According to r2SCAN on HSE06 geometries, calcium replacing hafnium next to nitrogen replacing oxygen in m-HfO2 (charge -2, spin 1/2, on the O site with 4 Hf at a mean 2.20 Å, about C1 symmetry, nucleus: Ca with 6 O at 2.18 to 2.36 Å and 1 N at 2.48 Å, part of the defect, 2.48 Å from the atom with the most spin) has a ⁴³Ca nuclear quadrupole coupling constant of 1.78 MHz and a net spin within the atom's Voronoi cell of 0.025 electrons.
According to r2SCAN, a substitutional lanthanum dopant in Al (space group Fm-3m) (remark: not checked against measurements) has a solution energy of La relative to bulk La of 0.92 eV.
According to r2SCAN-D4/SMD//B3LYP-D4, the oxidation of the Si–Si bond in the silicon cluster model Si(OH)3–SiH(SiH3)2 by aqueous peracetic acid (multistep oxidation in 1 M etchant with 3 extra explicit solvent waters) (remark: this method missed its lab check) has a free energy of activation ΔG_act (25 °C, max. rise from reactants or any prior minimum) of 58.8 kJ/mol and a log10 of the per-bond transition state theory rate in s⁻¹ at 25 °C in 1 M etchant of 2.5.
According to r2SCAN, interstitial H (charge -1) in amorphous gallium zinc oxide with an atomic Ga:Zn ratio of 1:2 (remark: not checked against measurements; a learned potential made the glass; without the cell's charged background, about 0.2 eV higher per unit of positive charge; with the core hole its sign may differ; some sites include a lasting rearrangement of the glass; most sites probably have a lower form) has an O 1s core-level shift ΔE_B in the initial-state approximation, averaged over all O within 4 Å of the defect and referenced to those atoms without the defect (mean value for 29 sites) of -0.11 eV, an initial-state O 1s core-electron binding energy shift (ΔCEBE) from the same atoms in the defect-free host, averaged over O within 4 Å of the defect, minimum of 29 sites sampled of -0.32 eV and a highest of 29 per-site averages of the initial-state O 1s XPS binding energy shift for oxygen within 4 Å of the defect, with respect to the same atoms in its absence of 0.15 eV.
At the PBEsol on HSE06 geometries level, cobalt replacing lanthanum in A-La2O3 (charge 0, spin 2, about Cs symmetry, nucleus: Co with 4 O at 1.83 to 1.95 Å, part of the defect and with the most spin) (remark: transition-metal guests' couplings missed their lab check; the orbital term is left out, and may be large) shows an isotropic HFC a_iso for cobalt-59 of -72.0 MHz and an axial hyperfine interaction constant b for Co-59 (A∥ = a + 2b) of 39.7 MHz.
According to r2SCAN+rVV10, antipolar orthorhombic (Pbca) Hf0.5Zr0.5O2 with Ca on 6.25% of the cation sites and compensating vacancies on 3.12% of the O sites (clamped to the polar phase's (001) plane at -2% biaxial strain, in its own lowest orientation, one quasi-random Hf15Zr15Ca2O62 cell) has an effective CN of Ca of 5.8, an average first-shell bond length of Ca of 2.313 Å, an effective CN of Hf of 6.6, an average first-shell bond length of Hf of 2.122 Å, an effective CN of Zr of 6.6 and an average first-shell bond length of Zr of 2.144 Å.
At the r2SCAN level, CoSi2 (space group Fm-3m) (fluorite-type, (001)[110] shear at a fixed equitriaxial tension of 2 GPa, other stresses relaxed, stresses and strains counted from the hydrostatic state) (remark: past the first instability in r2SCAN) shows a stiffness of the softest long-wavelength acoustic mode at a shear strain of 14% of -10.4 GPa.
According to r2SCAN+rVV10, a BP/WSSe bilayer with BP on top and WSSe ordered Se-W-S from the bottom, in AbA Ca stacking (stacking notation starts at the bottom, capitals mark anions, common in-plane lattice imposed on the layers) (remark: not checked against measurements) has a stacking energy relative to AbA Bc of 35.24 meV per unit cell, a spacing of the atomic planes bounding the van der Waals gap of 3.621 Å, an electrostatic potential jump from the vacuum below to the vacuum above of -594.3 mV, a layer-breathing phonon frequency with the layers treated as rigid of 48.6 cm^-1 and a net electron gain of the top layer from the bottom layer of -5.33 ×10¹² cm⁻².
According to LAK on r2SCAN geometries, an O atom (bonded to 2 In and 2 Zn; 3.40 Å from the defect) at interstitial H (charge -1; as H on metal; nearest metals Zn at 1.7 Å, In at 1.9 Å, Zn at 2.6 Å, In at 3.2 Å and In at 3.3 Å) in amorphous In-Ga-Zn oxide (In:Ga:Zn = 5:1:3) (remark: such values missed their lab check; a learned potential made the glass; usually not the lowest form at this charge; includes a lasting rearrangement of the glass) has a C_Q(¹⁷O) of -2.07 MHz.
At the optB86b-vdW on r2SCAN geometries level, iron replacing carbon in ZrC (space group Fm-3m) (remark: not checked against measurements) shows a heat of solution of iron (references: bulk Fe, diamond-phase carbon) of 5.30 eV.
At the HSE06 level, an O vacancy with added NH near the a-La2O3/a-SiO2 interface (0.5 Å into the a-La2O3 from interface 1) (remark: one site in one model; the passivant doesn't stay bonded at the defect; its depth differs with its charge) shows a spin-only total magnetic moment of the supercell, charge state +2 of 0.00 Bohr magnetons.
At the PBEsol on HSE06 geometries level, Cl on C's site next to N on C's site in 4H-SiC (space group P63mc) (4H polytype, charge +1, spin 1/2, on the hexagonal site of C and the hexagonal site of C, about C1 symmetry, nucleus: Si with 4 C at 1.88 to 1.90 Å and 1 Si at 2.64 Å, 2.64 Å from the atom with the most spin) shows a net spin within the atom's Voronoi cell of 0.050 electrons.
At the HSE06 level, silver replacing silicon in zinc-blende Si0.5Ge0.5 (space group F-43m) (an ordered alloy, charge -2, spin 1/2, about C1 symmetry, nucleus: Ag with 4 Ge at 2.44 to 2.49 Å, part of the defect, 2.49 Å from the atom with the most spin) (remark: transition-metal guests' couplings missed their lab check; the orbital term is left out, and may be large) shows a ¹⁰⁷Ag dipolar hyperfine coupling T (A_∥ = a_iso + 2T) of -14.9 MHz.
According to r2SCAN molecular dynamics, the recoil ejection of F from the surface of initially clean Mo(100) with 20.2 F atoms added per nm² (outermost F coordinated to 1 Mo of the surface, one run after a 6.081 eV kick straight out along the normal, lateral cell area 0.79 nm², 0 K) has a height gained by the fluorine atom after 7.1 fs of 0.54 Å, a height gained by the fluorine atom after 15.41 fs of 1.06 Å, a height gained by the fluorine atom after 25.5 fs of 1.57 Å, a height gained by the fluorine atom after 37.41 fs of 2.06 Å and a height gained by the fluorine atom after 50.8 fs of 2.54 Å.
At the r2SCAN level, an O atom (bonded to 1 In and 2 Ga; 3.51 Å from the defect) at interstitial H (charge -1; as a hydroxyl; nearest metals Ga at 2.2 Å, Ga at 2.4 Å, In at 2.7 Å, In at 3.0 Å and Ga at 3.2 Å) in amorphous In-Ga oxide (In:Ga = 1:5) (remark: not checked against measurements; a learned potential made the glass; metals trap two of the electrons, and in HSE06 such forms are almost never as stable as charge +1; includes a lasting rearrangement of the glass; without the cell's charged background, about 0.2 eV higher per unit of positive charge; with the core hole its sign may differ) shows an O 1s binding energy shift without final-state effects, relative to the O average in the defect-free film of -0.02 eV and an initial-state oxygen 1s core-electron binding energy minus that of the same atom without the defect of 0.21 eV.
At the rev-vdW-DF2 level, O at a subsurface interstitial site of the CsCl-structured RuSi(110) surface terminated by both Ru and Si (adsorbate density 9.6 O nm⁻² (7/cell), lowest-energy subsurface position of the weakest-bound atom for depths down to 2.15 Å, remaining adsorbates on the surface) (remark: this method missed its lab check on pure metals; the layer reconstructs the surface, and other reconstructions may be lower; a whole plane shifted sideways, so it may depend on the slab's size; metastable, as a structure with another adatom moved lies lower; reference state: metastable, as a structure with another adatom moved lies lower) shows a ΔE relative to on-surface O of 0.88 eV.